Q: What does r2SCAN meta-GGA give for a neutral magnesium-on-lanthanum antisite defect (MgLa) (site 2 of 4) in tetragonal MgLa9Sn2 in P4/mmm, no. 123 (24-atom supercell)?
A: The mean radial shift ⟨Δr⟩ of the defect's first neighbours (negative if inward) is -0.029 Å and the maximum host-atom displacement is 0.105 Å.

Task: estimate the r2SCAN meta-GGA result for a neutral copper-on-palladium antisite defect (CuPd) (next to 11 Cu and 1 Pd) in orthorhombic Pd3Cu13 in Amm2, no. 38 (32-atom supercell).
Answer: mean radial shift ⟨Δr⟩ of the defect's first neighbours (negative if inward) -0.037 Å and maximum host-atom displacement 0.050 Å

Q: What does r2SCAN meta-GGA give for a neutral vacancy on the nickel sublattice (VNi) (next to 8 Ni and 4 Sb) in tetragonal Ni6InSb in P4/mmm, no. 123 (32-atom supercell)?
A: The mean radial shift ⟨Δr⟩ of the defect's first neighbours (negative if inward) is -0.013 Å and the maximum host-atom displacement is 0.053 Å.

Task: estimate the r2SCAN meta-GGA result for a neutral Th vacancy in ThTa2O7 in P-1 (40-atom cell).
Answer: mean radial shift ⟨Δr⟩ of the defect's first neighbours (negative if inward) 0.195 Å and maximum host-atom displacement 0.387 Å

Task: estimate the r2SCAN+rVV10 result for a neutral vacancy on the selenium sublattice (VSe) (site 6 of 7) in triclinic W2Re2SSe7 in P1, no. 1 (24-atom supercell).
Answer: mean radial shift ⟨Δr⟩ of the defect's first neighbours (negative if inward) 0.038 Å and maximum host-atom displacement 0.291 Å

Q: What does r2SCAN meta-GGA give for a neutral vacancy on the sulfur sublattice (VS) (site 2 of 5) in monoclinic MgZn7S5Se3 in Cm, no. 8 (32-atom supercell)?
A: The mean radial shift ⟨Δr⟩ of the defect's first neighbours (negative if inward) is -0.103 Å and the maximum host-atom displacement is 0.757 Å.

Task: estimate the DFT (PBEsol) result for a neutral Sn-on-Pb antisite (site 4 of 4) in Pb8Sn2S5Se5 in P-1 (40-atom cell).
Answer: mean radial shift ⟨Δr⟩ of the defect's first neighbours (negative if inward) -0.055 Å and maximum host-atom displacement 0.086 Å

Task: estimate the r2SCAN meta-GGA result for a neutral vacancy on the germanium sublattice (VGe) in orthorhombic IrGeP in Pmn21, no. 31 (24-atom supercell).
Answer: mean radial shift ⟨Δr⟩ of the defect's first neighbours (negative if inward) 0.036 Å and maximum host-atom displacement 0.323 Å

Task: estimate the r2SCAN meta-GGA result for a neutral vacancy on the selenium sublattice (VSe) (next to 2 Hg and 2 Zn) in monoclinic HgZn5Se3Te3 in Cm, no. 8 (36-atom supercell).
Answer: mean radial shift ⟨Δr⟩ of the defect's first neighbours (negative if inward) -0.150 Å and maximum host-atom displacement 0.855 Å

Q: What does r2SCAN meta-GGA give for a neutral C-on-N antisite in NbMoCN in P-6m2 (32-atom cell)?
A: The mean radial shift ⟨Δr⟩ of the defect's first neighbours (negative if inward) is -0.006 Å and the maximum host-atom displacement is 0.021 Å.

Q: What does r2SCAN meta-GGA give for a neutral Te vacancy in Y2O2Te in I4/mmm (25-atom cell)?
A: The mean radial shift ⟨Δr⟩ of the defect's first neighbours (negative if inward) is -0.038 Å and the maximum host-atom displacement is 0.259 Å.

Task: estimate the r2SCAN meta-GGA result for a neutral barium-on-strontium antisite defect (BaSr) in rhombohedral Ba2SrZn2Ga2 in R-3m, no. 166 (28-atom supercell).
Answer: mean radial shift ⟨Δr⟩ of the defect's first neighbours (negative if inward) 0.070 Å and maximum host-atom displacement 0.088 Å